Computed values

| crystal | system | method | remark | result |
|---|---|---|---|---|
| a-InZnO (In:Zn = 2:1) | O atom (bonded to 3 In and 1 Zn; 3.57 Å from the defect) at an O vacancy (charge 0; the missing O was bonded to 3 In; nearest metals In at 1.7 Å, In at 1.8 Å, In at 2.8 Å, In at 3.3 Å and In at 3.7 Å) | DFT (r2SCAN) | such values missed their lab check; a learned potential made the glass | ¹⁷O quadrupole coupling C_Q (eQV_zz/h) 2.54 MHz; quadrupole asymmetry parameter η 0.78 |
| cation-deficient wurtzite Al0.75Sc0.25N with 2.08% of cation sites vacant to compensate O on 6.25% of anion sites | (0001)-oriented film at +1% biaxial strain, single Al35Sc12N45O3 special quasirandom structure | HSE06 on r2SCAN+rVV10 geometries | this method missed its lab check | theoretical E_gap (counting any defect levels) 4.57 eV |
| GaN (gallium nitride) | Pt-for-Ga substitution (Pt_Ga), zero charge, 3 unpaired e⁻, directional avg. | HSE06 (partly with r2SCAN force constants) + T-matrix and Boltzmann transport | the same calculation in r2SCAN missed its lab check; leaves out scattering by the defect's spin or reorientation | 300 K lattice thermal conductivity at a defect density of 1E17 cm-3 237 W m⁻¹ K⁻¹; κ_ph (T = 300 K, n_def = 1 × 10¹⁸ cm⁻³) 225 W m⁻¹ K⁻¹; κ_lat(300 K) at a defect concentration of 1×10¹⁹ cm⁻³ 184 W m⁻¹ K⁻¹; lattice thermal conductivity (LTC) with 1 × 10^20 defects/cm^3 at room temperature 96.4 W m⁻¹ K⁻¹; k_L (300 K, defect conc. 1e21 cm⁻³) 30.6 W m⁻¹ K⁻¹ |
| surface-bound PtF3 on PtSi (011) in the b < a < c axis setting, Si-terminated | - | rev-vdW-DF2 | this method missed its lab check on binding energies; some starts fell apart, so it may be short-lived | harmonic ΔG_ads at 200 °C, 10 Pa -3.85 eV; harmonic ΔG_ads at 300 °C, 10 Pa -3.58 eV; harmonic ΔG_ads at 400 °C, 10 Pa -3.30 eV |